At the r²SCAN + Landauer transport level, the asymmetric 70.5° tilt grain boundary about [110], (0 0 1)/(-2 2 1) in bcc Mo (remark: this method missed its lab check; a form of nearly equal energy has another resistance) shows a specific resistance of 0.876 fΩ m², a mean electron reflection probability (incident from the (0 0 1) grain) of 52.7 %, a mean electron reflection probability (incident from the (-2 2 1) grain) of 50.5 % and a Landauer conductance per area of 0.5892 ×10¹⁵ S/m².
According to LAK + Landauer transport, the Σ13 (52-70)[0001] symmetric tilt grain boundary in hcp Ru (remark: the same calculation in r2SCAN missed its lab check) has a specific resistance of 0.709 fΩ m², a mean electron reflection probability of 50.9 % and a Landauer conductance per area of 0.7179 ×10¹⁵ S/m².
According to r²SCAN + Landauer transport, the Σ3 (33-1)/(1 1 13)[1-10] asymmetric tilt grain boundary in fcc Rh (remark: this method missed its lab check) has a specific resistance of 0.299 fΩ m², a mean electron reflection probability (incident from the (33-1) grain) of 40.0 %, a mean electron reflection probability (incident from the (1 1 13) grain) of 42.2 % and a Landauer conductance per area of 1.373 ×10¹⁵ S/m².
At the PBEsol + Landauer transport level, the Σ61 (954)[-111] symmetric tilt grain boundary in fcc Ir (remark: the same calculation in r2SCAN missed its lab check) shows a specific resistance of 0.579 fΩ m², a mean electron reflection probability of 53.8 % and a Landauer conductance per area of 0.9290 ×10¹⁵ S/m².
According to LAK + Landauer transport, the C11b-MoSi2(110)/N (7.1 nm⁻²)/C11b-MoSi2(110) stack (bottom-to-top order, close-packed directions parallel) (remark: the same calculation in r2SCAN missed its lab check on sharp joins of pure metals; an idealized interface; sensitive to the cell, as the crystal has few channels) has a specific resistance of 20.0 fΩ m², a mean electron reflection probability of 67.5 % and a Landauer conductance per area of 0.03381 ×10¹⁵ S/m².
According to PBEsol + spin-orbit coupling + Landauer transport, the asymmetric 43.2° grain boundary (5 -8 4)/(-10 -2 1) (Σ35) in fluorite PtAl2 (remark: the same calculation in r2SCAN missed its lab check on pure metals' clean boundaries; may depend on the cell's size) has a specific resistance of 0.951 fΩ m², a mean electron reflection probability (incident from the (5 -8 4) grain) of 45.8 %, a mean electron reflection probability (incident from the (-10 -2 1) grain) of 45.0 % and a Landauer conductance per area of 0.4773 ×10¹⁵ S/m².
At the PBEsol + spin-orbit coupling + Landauer transport level, the Σ19 (331)[1-10] symmetric tilt grain boundary in fcc Au (remark: the same calculation in r2SCAN missed its lab check) shows a specific resistance of 0.369 fΩ m², a mean electron reflection probability of 24.6 % and a Landauer conductance per area of 0.6669 ×10¹⁵ S/m².
According to LAK + Landauer transport, the Σ75 (7-51)[11-2] symmetric tilt grain boundary in bcc W (remark: the same calculation in r2SCAN missed its lab check) has a specific resistance of 1.47 fΩ m², a mean electron reflection probability of 51.4 % and a Landauer conductance per area of 0.3495 ×10¹⁵ S/m².
At the PBEsol + Landauer transport level, the 30° asymmetrical (-1 -5 7)//(1 -7 5) grain boundary in TiSi2 (C54) (in the a<b<c setting) (remark: the same calculation in r2SCAN missed its lab check on pure metals' clean boundaries) shows a specific resistance of 2.03 fΩ m², a mean electron reflection probability of 55.3 % and a Landauer conductance per area of 0.2728 ×10¹⁵ S/m².
At the LAK + Landauer transport level, the Σ3 (11 11 -1)/(115)[1-10] asymmetric tilt grain boundary in fcc Cu (remark: the same calculation in r2SCAN missed its lab check) shows a specific resistance of 0.107 fΩ m², a mean electron reflection probability (incident from the (11 11 -1) grain) of 12.7 %, a mean electron reflection probability (incident from the (115) grain) of 9.27 % and a Landauer conductance per area of 1.022 ×10¹⁵ S/m².
At the LAK + Landauer transport level, the Σ37 (743)[-111] symmetric tilt grain boundary in CsCl-type RhAl (remark: the same calculation in r2SCAN missed its lab check on pure metals' clean boundaries; may depend on the cell's size) shows a specific resistance of 3.00 fΩ m², a mean electron reflection probability of 55.3 % and a Landauer conductance per area of 0.1842 ×10¹⁵ S/m².
At the r²SCAN + Landauer transport level, the hcp Ru(0001) / 4 atomic planes of hcp Ti(0001) / hcp Ru(0001) junction (stack listed bottom to top, 16:13:16 surface unit cells, maximum strain 1.5%, twist between close-packed rows of successive crystals 14° then 14°) (remark: this method missed its lab check on sharp joins of pure metals; an idealized interface) shows a specific resistance of 1.73 fΩ m², a mean electron reflection probability of 74.4 % and a Landauer conductance per area of 0.4303 ×10¹⁵ S/m².
According to LAK + Landauer transport, the C11b MoSi2(110) / about 10 Å of melt-quenched TaN / C11b MoSi2(110) junction (ground state among 3 small samples only, first-named layer at the bottom, close-packed rows parallel across the stack) (remark: the same calculation in r2SCAN missed its lab check on sharp joins of pure metals; a learned potential made the glass; sensitive to the cell, as the crystal has few channels) has a specific resistance of 19.1 fΩ m², a mean electron reflection probability of 66.7 % and a Landauer conductance per area of 0.03495 ×10¹⁵ S/m².
According to r²SCAN + Landauer transport, the Σ5 (110)/(7-10)[001] asymmetric tilt grain boundary in rock-salt TiN (remark: this method missed its lab check on pure metals' clean boundaries; may not be converged) has a specific resistance of 1.91 fΩ m², a mean electron reflection probability (incident from the (110) grain) of 71.1 %, a mean electron reflection probability (incident from the (7-10) grain) of 68.1 % and a Landauer conductance per area of 0.3645 ×10¹⁵ S/m².
At the LAK + Landauer transport level, the TiN(111)/Rh(111) contact (N-terminated rock-salt TiN, fcc Rh) (written bottom/top, 7:9 surface unit cells matched, mismatch strain up to 0.9%, each crystal twisted by 19° from the previous one (close-packed rows)) (remark: the same calculation in r2SCAN missed its lab check on sharp joins of pure metals; an idealized interface) shows a specific resistance of 1.54 fΩ m², a mean electron reflection probability (incident from the lower TiN) of 64.8 %, a mean electron reflection probability (incident from the upper Rh) of 79.2 % and a Landauer conductance per area of 0.4671 ×10¹⁵ S/m².
At the LAK + Landauer transport level, the (21-33) twin boundary in hcp Hf (remark: the same calculation in r2SCAN missed its lab check) shows a specific resistance of 2.29 fΩ m², a mean electron reflection probability of 54.1 % and a Landauer conductance per area of 0.2368 ×10¹⁵ S/m².
According to LAK + Landauer transport, the Σ43 (761)[-111] symmetric tilt grain boundary in bcc Ta (remark: the same calculation in r2SCAN missed its lab check; may depend on the cell's size) has a specific resistance of 0.538 fΩ m², a mean electron reflection probability of 46.8 % and a Landauer conductance per area of 0.8686 ×10¹⁵ S/m².
At the r²SCAN + Landauer transport level, the (32-52) twin boundary in WC-type MoP (remark: this method missed its lab check on pure metals' clean boundaries) shows a specific resistance of 3.10 fΩ m², a mean electron reflection probability of 66.3 % and a Landauer conductance per area of 0.2137 ×10¹⁵ S/m².
According to r²SCAN + Landauer transport, the fcc Ir(111) / 4 atomic planes of Mo2N (fcc metal with ordered N in half of its octahedral holes)(001) / fcc Ir(111) junction (layers named in order from the bottom, domain matching 17:6:17 in surface cells, strain within 2.1%, close-packed rows offset in azimuth by 4° then 4° relative to the preceding layer, two leads crystallographically aligned) (remark: this method missed its lab check on sharp joins of pure metals; an idealized interface; a layer is distorted or partly rebuilt; a lower structure may exist) has a specific resistance of 2.86 fΩ m², a mean electron reflection probability of 84.4 % and a Landauer conductance per area of 0.2950 ×10¹⁵ S/m².
According to r²SCAN + Landauer transport, the Σ5 (430)/(100)[001] asymmetric tilt grain boundary in CsCl-type IrAl (remark: this method missed its lab check on pure metals' clean boundaries; may not be converged) has a specific resistance of 7.75 fΩ m², a mean electron reflection probability (incident from the (430) grain) of 70.4 %, a mean electron reflection probability (incident from the (100) grain) of 71.7 % and a Landauer conductance per area of 0.09168 ×10¹⁵ S/m².
According to PBEsol + Landauer transport, the D022 Al3Ti(112) / 7.3 F atoms per nm² / D022 Al3Ti(112) junction (listed from the bottom up, close-packed rows parallel, the two leads twinned) (remark: the same calculation in r2SCAN missed its lab check on sharp joins of pure metals; an idealized interface; its magnetic state is unsure; a lower structure may exist) has a specific resistance of 2.57 fΩ m², a mean electron reflection probability of 56.9 % and a Landauer conductance per area of 0.2212 ×10¹⁵ S/m².
According to r²SCAN + Landauer transport, a melt-quenched MoO2 interlayer about 10 Å thick between bcc Mo(110) electrodes (ground state among 3 small samples only, first-named layer at the bottom, close-packed rows parallel across the stack) (remark: this method missed its lab check on sharp joins of pure metals; a learned potential made the glass; the film has reacted with the leads) has a specific resistance of 15.3 fΩ m², a mean electron reflection probability of 94.7 % and a Landauer conductance per area of 0.06184 ×10¹⁵ S/m².
According to LAK + Landauer transport, the MnP-type NiSi(010) / about 5 Å of melt-quenched TiN / MnP-type NiSi(010) junction (ground state among 3 small samples only, first-named layer at the bottom, close-packed rows parallel across the stack) (remark: the same calculation in r2SCAN missed its lab check on sharp joins of pure metals; a learned potential made the glass; the film has reacted with the leads) has a specific resistance of 4.43 fΩ m², a mean electron reflection probability of 71.3 % and a Landauer conductance per area of 0.1612 ×10¹⁵ S/m².
According to PBEsol + Landauer transport, the fcc Cu(001) / Al-terminated CsCl-type NiAl(001) junction (written bottom/top, 5:4 surface unit cells matched, mismatch strain up to 0.7%, each crystal twisted by 27° from the previous one (close-packed rows)) (remark: the same calculation in r2SCAN missed its lab check on sharp joins of pure metals; an idealized interface) has a specific resistance of 0.586 fΩ m², a mean electron reflection probability (incident from the lower Cu) of 41.2 %, a mean electron reflection probability (incident from the upper NiAl) of 34.9 % and a Landauer conductance per area of 0.6494 ×10¹⁵ S/m².
According to r²SCAN + Landauer transport, the Rh/TaC/Rh sandwich with fcc (111) metal and a 4-plane B1 TaC(001) interlayer (layers named in order from the bottom, domain matching 5:3:5 in surface cells, strain within 2.9%, close-packed rows offset in azimuth by 14° then 14° relative to the preceding layer, two leads crystallographically aligned) (remark: this method missed its lab check on sharp joins of pure metals; an idealized interface; it has moments that may be an artifact) has a specific resistance of 1.86 fΩ m², a mean electron reflection probability of 80.6 % and a Landauer conductance per area of 0.4331 ×10¹⁵ S/m².
According to r²SCAN + Landauer transport, the fcc Ir(111) / 1 atomic plane of bcc W(110) / fcc Ir(111) junction (layers given from bottom to top, coincidence supercell of 15:14:15 surface cells, strain ≤ 1.8%, close-packed directions rotated by 11° then 11° from one crystal to the next, leads in twin orientation) (remark: this method missed its lab check on sharp joins of pure metals; an idealized interface; a layer is distorted or partly rebuilt) has a specific resistance of 1.02 fΩ m², a mean electron reflection probability of 65.8 % and a Landauer conductance per area of 0.6434 ×10¹⁵ S/m².
At the LAK + Landauer transport level, the Σ3 (22-1)/(001)[1-10] asymmetric tilt grain boundary in rock-salt ZrN (remark: the same calculation in r2SCAN missed its lab check on pure metals' clean boundaries; a lower structure may exist) shows a specific resistance of 2.14 fΩ m², a mean electron reflection probability (incident from the (22-1) grain) of 71.5 %, a mean electron reflection probability (incident from the (001) grain) of 68.9 % and a Landauer conductance per area of 0.3282 ×10¹⁵ S/m².
At the LAK + Landauer transport level, the Ni-rich antiphase boundary on (1 0 0) with displacement vector 1/2[1 -1 1] in CsCl-type NiAl (remark: the same calculation in r2SCAN missed its lab check on pure metals' clean boundaries) shows a specific resistance of 0.393 fΩ m², a mean electron reflection probability of 27.8 % and a Landauer conductance per area of 0.7063 ×10¹⁵ S/m².
At the PBEsol + Landauer transport level, the MnP-type NiSi(010) / 3.5 O atoms per nm² / MnP-type NiSi(010) junction (listed from the bottom up, close-packed rows parallel) (remark: the same calculation in r2SCAN missed its lab check on sharp joins of pure metals; an idealized interface; a lower structure may exist) shows a specific resistance of 1.26 fΩ m², a mean electron reflection probability of 41.8 % and a Landauer conductance per area of 0.3316 ×10¹⁵ S/m².
At the LAK + Landauer transport level, the (10-12)[1-210] symmetric tilt grain boundary in AlB2-type TiB2 (remark: the same calculation in r2SCAN missed its lab check on pure metals' clean boundaries) shows a specific resistance of 3.18 fΩ m², a mean electron reflection probability of 50.8 % and a Landauer conductance per area of 0.1598 ×10¹⁵ S/m².
At the LAK + Landauer transport level, the antiphase boundary on (0 0 1) with displacement vector 1/2[1 -1 0] in L12 Al3Sc (remark: the same calculation in r2SCAN missed its lab check on pure metals' clean boundaries) shows a specific resistance of 1.71 fΩ m², a mean electron reflection probability of 49.8 % and a Landauer conductance per area of 0.2916 ×10¹⁵ S/m².
According to r²SCAN + Landauer transport, the Σ5 (001) twist grain boundary in fcc Al (remark: this method missed its lab check) has a specific resistance of 0.282 fΩ m², a mean electron reflection probability of 29.3 % and a Landauer conductance per area of 1.037 ×10¹⁵ S/m².